Calculated properties

DFT (PBEsol) gives Ti2WAl3 (Cmmm, orthorhombic) an average volume per atom of 15.4 Å³/atom.
r2SCAN meta-GGA predicts that Hf6ZnBi2 (P-62m, hexagonal) has an average volume per atom of 21.8 Å³/atom.
PET-OMat-S (machine-learned potential) gives MoRu12 (Im-3, cubic) an average volume per atom of 14.4 Å³/atom.
r2SCAN-L predicts that ZnVPO6 (Cm, monoclinic) has an average volume per atom of 11.6 Å³/atom.
SevenNet-0+D3(BJ) (machine-learned potential) predicts that W2MoS2Se2Te2 (P3m1, trigonal) (ε_biax = -3% in the (0001) plane) has an average volume per atom of 20.0 Å³/atom.
SevenNet-l3i5 (machine-learned potential) predicts that Au2AlBO4 (I-4, tetragonal) has an average volume per atom of 11.4 Å³/atom.
DFT (PBEsol) predicts that Ta5Pd (P4/mmm, tetragonal) has an average volume per atom of 17.2 Å³/atom.
r2SCAN meta-GGA gives HfNb2Si2C5 (R3m, rhombohedral) (ε_biax = -4.5% in the (0001) plane) an average volume per atom of 12.2 Å³/atom.
r2SCAN meta-GGA predicts that Hf6C (P-31m, trigonal) has an average volume per atom of 20.2 Å³/atom.
r2SCAN meta-GGA gives PtMnPb2O6 (R-3, rhombohedral) an average volume per atom of 12.1 Å³/atom.
r2SCAN meta-GGA predicts that Hf2V3Rh (R-3m, rhombohedral) (ε_biax = -1% in the (0001) plane) has an average volume per atom of 15.9 Å³/atom.
DFT-LDA gives SiTe2 (P63/mmc, hexagonal) an average volume per atom of 25.8 Å³/atom.